Q: What does r2SCAN meta-GGA give for tialite (aluminum titanate) (+2.4% axial strain in the [010] direction)?
A: The lowest optical phonon at the zone centre (negative if imaginary) is 151.0 cm⁻¹, the mean electronic relative permittivity is 3.862 and the long-wavelength refractive index (mean over directions) is 1.965.
In experiments on unstrained Al2TiO5 (Cmcm), the refractive index is 2.06 (at 589 nm, greatest principal value).

Q: What does r2SCAN meta-GGA give for LuC₃O₆H₃ (R3m)?
A: The lowest optical phonon at the zone centre (negative if imaginary) is 137.9 cm⁻¹, the mean electronic relative permittivity is 3.013, the long-wavelength refractive index (mean over directions) is 1.736 and the birefringence (extraordinary less ordinary index) is -0.013.

Q: What does DFT (PBEsol) give for the Ti-Fe-Ni compound Ti₈Fe₃Ni (P422)?
A: The lowest optical phonon at the zone centre (negative if imaginary) is 115.6 cm⁻¹.

Task: estimate the PET-OMAD-S (machine-learned potential) result for Hg₃SnSeTe₃ (P4/mmm) (using the Pb₃SnSeTe₃ cell parameters).
Answer: lowest optical phonon at the zone centre (negative if imaginary) -56.24 cm⁻¹